Simulation summary

r²SCAN molecular dynamics gives one impact of a neutral 50 eV Ar atom on Ge(100)-(2×1), with one Cl on each dimer atom (incident along the normal, aimed at a point 0.1 Å from the middle of the widest gap between the top atoms, on a line that passes 0.09 Å from Ge 2.6 Å below the top and 1.91 Å from Ge 4.0 Å below the top, slab at 0 K) (remark: not checked against measurements; the slab is thin for this impact; one trajectory, not a mean) a kinetic energy retained by the reflected argon of 4.12 eV, a ratio of outgoing to incoming kinetic energy for scattered argon of 8.2 %, a kinetic energy of the Ge ejected from the back of 25.43 eV, an exit angle of the Ge ejected from the back (from the normal) of 1 degrees, a θ_f (scattered Ar, from normal) of 5 ° and a θ_scat of reflected Ar (measured from the incident direction) of 175 °.

r²SCAN molecular dynamics gives one impact of a neutral 50 eV Ar atom on α-cristobalite SiO2(101) at a coverage of 4.9 F/nm² (θ = 0°, impact point 0.1 Å from the uppermost Si atom, impact parameter 0.72 Å to an F at +1.3 Å and 0.10 Å to an Si at −0.1 Å relative to the top, T_s = 0 K) (remark: not checked against measurements; one trajectory, not a mean) a kinetic energy retained by the reflected argon of 3.87 eV, a ratio of outgoing to incoming kinetic energy for scattered argon of 7.7 %, a θ_f (scattered Ar, from normal) of 54 ° and a θ_scat of reflected Ar (measured from the incident direction) of 126 °.

r²SCAN molecular dynamics predicts that one impact of a neutral 50 eV Ar atom on O/Mo(110) (2×1), θ = 0.5 ML, threefold-hollow adsorption (impinging normally, impact parameters 0.72 Å (O, 1.1 Å above the top) and 0.97 Å (Mo, 0.1 Å below the top), slab 0 K) (remark: not checked against measurements; one trajectory, not a mean) has a kinetic energy retained by the reflected argon of 7.06 eV, a ratio of outgoing to incoming kinetic energy for scattered argon of 14.1 %, a θ_f (scattered Ar, from normal) of 26 ° and a θ_scat of reflected Ar (measured from the incident direction) of 154 °.

r²SCAN molecular dynamics gives one impact of a neutral 50 eV Ar atom on initially clean buckled-dimer Si(100)-p(2×2) with 13.5 F atoms added per nm² (impinging along the normal, aimed 0.1 Å from the highest Si, with the line 1.30 Å from an F atom 0.8 Å over the top and 1.50 Å from an F atom 0.6 Å over the top, surface at 0 K) (remark: not checked against measurements; the slab is thin for this impact; one trajectory, not a mean) a kinetic energy retained by the reflected argon of 2.04 eV, a ratio of outgoing to incoming kinetic energy for scattered argon of 4.1 %, a θ_f (scattered Ar, from normal) of 22 ° and a θ_scat of reflected Ar (measured from the incident direction) of 158 °.

r²SCAN molecular dynamics predicts that one impact of a neutral 25 eV Ar atom on β-Si3N4(0001) with 6.0 NH2 and 6.0 NH per nm², after 6.0 exchanges per nm² of NH2 for Cl (incident along the normal, on a line that passes 0.08 Å from H 0.7 Å above the top and 0.49 Å from N 0.1 Å below the top, slab at 0 K) (remark: not checked against measurements; one trajectory, not a mean) has a kinetic energy retained by the reflected argon of 3.68 eV, a ratio of outgoing to incoming kinetic energy for scattered argon of 14.7 %, a θ_f (scattered Ar, from normal) of 9 ° and a θ_scat of reflected Ar (measured from the incident direction) of 171 °.

r²SCAN molecular dynamics gives one impact of a neutral 25 eV Ar atom on bare (100)-oriented MgO surface (perpendicular impact 0.1 Å from the topmost atom (O), trajectory 0.09 Å from O at the top and 0.10 Å from Mg at −2.1 Å relative to the top, substrate T = 0 K) (remark: not checked against measurements; the total energy wasn't well conserved; one trajectory, not a mean) a kinetic energy retained by the reflected argon of 3.58 eV and a ratio of outgoing to incoming kinetic energy for scattered argon of 14.3 %.